1. the aqueous cleavage of the Si-Ge bond of Si(GeH3)(OH)2-GeH3 (a cluster model of SiGe) by water, 2 further explicit waters, in pure water, associative path: LC-ωPBE-D3(BJ)/SMD//B3LYP-D4 (remark: this method missed its lab check; the change with temperature is unreliable; ωB97M-V's barriers for Ge and SiGe are far above those from measured etch rates) log10 of the per-bond transition state theory rate in s⁻¹ at 80 °C in pure H2O -1.9, log10 of the per-bond transition state theory rate in s⁻¹ at 160 °C in pure H2O -0.6
2. the aqueous equilibrium [Ag(C3H4N2)(H2O)2]⁺ + C3H4N2 ⇌ [Ag(C3H4N2)2]⁺ + 2 H2O, ligand, in any protonation state: imidazole: LC-ωPBE-D3(BJ)/SMD//B3LYP-D4 with no outer waters (remark: the same calculation in ωB97M-V/SMD missed its lab check; the method's mean absolute error on like measurements is 10.4 log units) log K for binding at 25 °C 8.2
3. hydroxylated m-HfO2(-111) slab with 2.3 singly coordinated and 2.3 bridge-bonded OH groups per nm² of surface, surface Hf atom (bonded to 6 O, and to N of the adsorbate; 1.5 Å below the adsorbate-free surface's top heavy atom; one of 2 alike) beside intact adsorbed Al(NMe2)3, at a coverage of 0.76/nm²: r2SCAN on r2SCAN+rVV10 geometries (remark: less sure, as electrons probably drifted into a level that the hole pulls down) Bader charge on Hf in the core-hole state, including the charge of the hole 2.75 e
4. rhombohedral lanthanum aluminium oxide, cobalt dopant on an aluminum site (Co_Al), overall spin moment 2 μB when the defect charge is 0, 3 μB when it is -1, metastable arrangement when it is 0: HSE06 + one-dimensional multiphonon theory (remark: a lower electronic state was found; such values missed their lab check badly, and real capture can be far faster) electron trapping cross-section at 300 K, direct multiphonon mechanism, trap charge 0 before capture 3e-24 cm², electron trapping cross-section at 450 K, direct multiphonon mechanism, trap charge 0 before capture 3.4e-23 cm², direct multiphonon rate coefficient for electron capture at T = 300 K into the defect with initial charge q = 0 4.6e-17 cm³/s, apparent activation energy for thermally activated electron capture, from σn(T) near 300 K, capture at charge 0 0.13 eV
5. H2O* dissociation into OH* + H* on the Ir(111) surface at an acac coverage of 3.1 nm⁻², 1.61 nm² cell, acac: acetylacetonate: rev-vdW-DF2 (remark: this method missed its lab check on clean surfaces' barriers; the layer rearranges into a lower form than its reference; the layer has a lower arrangement that the search missed; the barrier may be too high, as the path starts above the reactants' lowest state; counts from the reactant's rearranged layer; the top may be too high, as its layer is in a higher form than the reactant's; the search may have missed a lower arrangement of the layer) reaction barrier measured from the adsorbed reactant 1.02 eV
6. cubic scandium sesquioxide [Ia-3], zirconium-fluorine pair (Zr_Sc–F_O), charge 0, on the Sc site with 6 O at 2.08 to 2.16 Å, atom: O with 3 Sc at 2.13 to 2.17 Å, 1 Zr at 2.15 Å and 1 F at 2.76 Å, 2.2 Å from the defect: DFT-r2SCAN QTAIM atomic charge of O in the ground state -1.40 e, Bader charge difference Δq of O (defective minus pristine crystal) -0.02 e
7. wurtzite GaN with 33.3% Gd on the cation sublattice, (0001) layer under equibiaxial strain of +3%, one Ga32Gd16N48 special quasi-random cell, domain-wall-free polarity inversion through the h-BN-like layered structure: HSE06 on r2SCAN+rVV10 geometries (remark: 4f levels left out) theoretical energy gap (at the transition state) 2.2 eV
8. wurtzite GaN [P63mc], interstitial H next to interstitial N, net spin 0 μB at charge +2 and 1 μB at charge +1: DFT-r2SCAN (remark: a lower electronic state was found; the pair isn't bound at some charges; one charge would lose its carrier to a band; such barriers missed their lab check, and real ones can be far lower) Marcus electron-capture barrier, q = +2 1.81 eV, Eb,p (classical, CC diagram, q = +1 before capture) 0.41 eV, hole capture barrier from Marcus theory (initial charge state +1) 0.40 eV
9. reaction iPr-dad* + O* → CH3CH(CH3)NCHCHNC(CH3)CH3* + OH* on Ni(111), iPr-dad: 1,4-diisopropyl-1,4-diazabutadiene: optB88-vdW//rev-vdW-DF2 (remark: not checked against measurements) surface reaction energy ΔE, each adsorbate in its own cell 0.05 eV
10. gaseous SnF(NH2)2, name: diamidofluorotin: binary-encounter-Bethe (BEB) theory on G0W0 levels//ωB97X-D3(BJ) (remark: not checked against measurements) total electron-impact ionization cross section at 70 eV 10.6 Å², total electron-impact ionization cross section at 100 eV 10.4 Å², total electron-impact ionization cross section at 200 eV 8.45 Å², total electron-impact ionization cross section at 500 eV 5.06 Å², total electron-impact ionization cross section at 1000 eV 3.09 Å²
11. gaseous EtCpH, name: 1-ethylcyclopentadiene: binary-encounter-Bethe (BEB) theory on G0W0 levels//ωB97X-D3(BJ) (remark: not checked against measurements) electron energy at the peak of the ionisation cross section 72 eV
12. B at the Σ3 (112)[1-10] symmetric tilt grain boundary in fcc Cu, interstitial, 6.39 solute atoms per nm²: r2SCAN + Landauer transport (remark: this method missed its lab check on pure metals' clean boundaries; the solute changed the boundary's structure; may not be converged) excess specific resistance relative to the clean boundary 0.211 fΩ m², Sharvin-corrected specific resistance 0.316 fΩ m², mean reflection coefficient for electrons 26.3 %, conductance per area from the Landauer formula 0.8312 ×10¹⁵ S/m²